Calculated properties

| compound | symmetry | case | theory | remark | result | experiment |
|---|---|---|---|---|---|---|
| GaP | - | (110) film, approx. thickness 8 Å, Sb instead of the outermost P | hybrid DFT (HSE06) | - | CBM depth below vacuum 3.71 eV | - |
| zincblende ZnS | F-43m, no. 216 | neutral zinc-site vacancy (V_Zn), 32-atom supercell | DFT-PBEsol | doubtful: the moment doesn't fit the electron count, so bands are partly filled on this k-mesh | calculated largest energy gap near the Fermi level 2.104 eV; calculated electronic gap between occupied and empty levels 0.000 eV | undoped ZnS (cubic, F-43m): band gap 3.67 eV (298 K) |
| Sn2RhVTe6 | - | sheet | DFT-PBE | - | heat of formation -0.16 eV per atom | - |
| GaAlO3 | R-3, no. 148 | - | DFT-PBE | - | unit cell dimension a 4.922 Å; unit-cell edge length c 13.38 Å; crystal density 5.135 g cm⁻³; mean nearest-neighbour distance 1.896 Å; average distance from Al to its 6 nearest neighbors 1.930 Å | - |
| SnGe9 | Cm | - | DFT (r2SCAN) | - | unit cell dimension a 7.067 Å; unit-cell edge length b 4.080 Å; unit-cell edge length c 16.83 Å | - |
| Ag2CO3 | P21/m | (001) surface, 4.9 Å film | DFT (r2SCAN) | - | mean nearest-neighbour distance 1.557 Å; slab thickness between the outermost nuclei 3.380 Å; shortest interatomic distance d_min 1.270 Å | - |
| Sr2ZrPbO6 | Fm-3m, no. 225 | - | MACE-MPA-0+D3(BJ) (machine-learned potential) | - | bulk modulus B 142 GPa | - |
| Na2Au | I4/mcm | - | DFT-PBE | - | unit cell dimension a 7.376 Å; unit-cell edge length c 5.684 Å; crystal density 5.218 g cm⁻³; mean nearest-neighbour distance 3.000 Å; shortest interatomic distance d_min 2.842 Å | a = 7.417, c = 5.522 Å (CuAl2 type) |
| Be3ZnO4 | Amm2, no. 38 | neutral beryllium-site vacancy (V_Be) (site 2 of 2), 32-atom cell, chemical potentials of the pure elements | PET-OMat-S (machine-learned potential) | - | energy of formation 7.42 eV | - |
| BaAgBi | P63/mmc, no. 194 | (11-20) face, 9.8 Å thick | r²SCAN+D3(BJ) | - | γ_surf 0.80 J/m² | - |
| ScAlO3 | C2/m, no. 12 | - | DFT-PBE | doubtful: it includes the strain energy of another functional's geometry | heat of formation -3.23 eV per atom | - |
| CdHfAs2O8 | I-4m2 | Ge substituting for As (site 1 of 2), 1 in 6 | DFT-PBEsol | - | unit cell dimension a 6.880 Å; unit-cell edge length c 6.217 Å; average distance from the dopant site to its 4 nearest neighbors 1.762 Å; volume change per atom -0.107 % | - |
| Ta4Pt4S11ClSe4 | P3m1, no. 156 | - | PBE+D3(BJ) | - | density of states N(E) averaged over approximately E_F ± 0.4 eV 0.410 states/eV per atom | - |
| zincblende HgSe | - | (110) face, 8.9 Å thick | DFT-PBE | - | γ_surf 0.12 J/m² | - |
| InGaNAs | R3m, no. 160 | neutral arsenic-on-gallium antisite (As_Ga), 28-atom supercell | DFT-PBEsol | - | density of states N(E) averaged over approximately E_F ± 0.4 eV 0.153 states/eV per atom | - |
| TaWN2 | Pmn21 | (100) surface, 4.6 Å film | DFT-PBEsol | - | density of states N(E) averaged over approximately E_F ± 0.2 eV 0.331 states/eV per atom | - |
| ZnO | F-43m, no. 216 | neutral zinc-site vacancy (V_Zn), 32-atom supercell | PBEsol+U | - | calculated largest energy gap near the Fermi level 1.284 eV; calculated electronic gap between occupied and empty levels 0.000 eV | undoped ZnO (zinc blende, F-43m): band gap 3.27 eV |
| KIn2Ga | F-43m | - | DFT-PBEsol | - | crystal density 5.547 g cm⁻³; mean nearest-neighbour distance 3.204 Å; unit cell dimension a 7.400 Å; average distance from In to its 8 nearest neighbors 3.204 Å; average distance from Ga to its 8 nearest neighbors 3.204 Å | - |
| Ga2TeSe | R3m | As substituting for Se, under -0.5% of biaxial strain in the (0001) plane (on the ordered crystal's own axes), 25% As | PBE+D3(BJ) | - | unit cell dimension a 3.919 Å; unit-cell edge length c 23.64 Å; average distance from the dopant site to its 3 nearest neighbors 2.455 Å; volume change per atom -3.065 % | - |
| fcc Co | - | (111) face, 4.1 Å thick | DFT-PBE | - | γ_surf 2.03 J/m² | Co (Fm-3m): mean surface energy 2.282 J/m² (high temperature, near melting point) |
| GeSi3 | R3m, no. 160 | - | HSE06@PBE | - | calculated energy gap 1.08 eV | - |
| CuPt-ordered Ga2PAs | - | (11-20) face, 4.0 Å thick | revPBE | - | γ_surf 0.40 J/m² | - |
| antifluorite Mg2Ge | Fm-3m, no. 225 | neutral boron interstitial defect (B_i), 24-atom host supercell, Mg-rich regime | AM05 | doubtful: it includes the strain energy of another functional's geometry | energy of formation 3.07 eV | - |
| GeBiSbTe4 | R3m, no. 160 | sheet, number of layers: 1 | DFT (r2SCAN) | doubtful | CBM depth below vacuum 4.75 eV | - |